Simulation summary

HSE06 hybrid DFT gives Va_Zn-mediated Ni_Zn diffusion in zinc(II) oxide (-2 charge state, unpaired electrons: 2) an Em in the (0 0 1) plane of 1.05 eV and a maximum saddle-point energy of jumps in which the solute moves of 0.83 eV.

HSE06 hybrid DFT predicts that diffusion of interstitial carbon in orthorhombic yttrium trifluoride [Pnma, No. 62] (orthorhombic, -2 charge state, unpaired electrons: 2) has a migration energy barrier along the [0 0 1] direction of 0.87 eV.